Simulation summary

When hexagonal LiMg (P-6m2) (SL with (m, n) = (1, 1)) is calculated with LDA, the electronic density of states near the Fermi level (within about 0.4 eV) is 0.458 states/eV per atom. We ran HSE on an isolated sheet of In₂TeSe (bilayer, 180° twist, Se on top of In) (remark: doubtful) and found that its ionization energy is 5.51 eV.